First-principles data

LaNiZn in P31m, Cu substituting for Ni (6-fold site), 1 in 9; PET-OMat-S (machine-learned potential); substitution energy: 0.3 eV
monoclinic TiTaGe$_{2}$Si$_{2}$ in C2, No. 5, In incorporated on the Si sublattice (In$_\text{Si}$) (10-fold site), doped with 12.5% indium; SCAN; electronic DOS in a window of about ±0.4 eV centered on the Fermi energy: 0.294 states/eV per atom
cubic Y$_{3}$InP$_{4}$ in Pm-3m, No. 221, neutral P vacancy defect (v$_\text{P}$) (next to 6 Y), 32-site supercell; GGA-PBEsol; electronic DOS in a window of about ±0.4 eV centered on the Fermi energy: 0.274 states/eV per atom
CuAu-ordered GaAlN$_{2}$, neutral N vacancy defect (v$_\text{N}$), 32-atom supercell, referenced to the pure elements; GGA-PBEsol; formation energy: 4.8 eV
PtTe$_{2}$, (10-10) slab, approximately 14 Å thick, with Se on the outermost Te sites; optB88-vdW; electronic DOS in a window of about ±0.2 eV centered on the Fermi energy: 0.407 states/eV per atom
(001)-oriented C49-TiSi$_{2}$ surface, 9.0 Å slab; GGA-PBE; mean NN distance: 2.483 Å; slab thickness between the outermost nuclei: 7.415 Å; minimum nearest-neighbour distance: 2.375 Å
In2ScAlO6 in P-6m2; HSE03; calculated largest spacing between adjacent energy levels near the Fermi level: 3.604 eV; calculated energy separation between the highest filled and lowest empty states: 3.604 eV
Ca$_{2}$SnGe, (010) slab, thickness ≈ 9 Å, indices referred to the ordered cell, Sr substituted for the outermost Ca; optB88-vdW; WF: 3.3 eV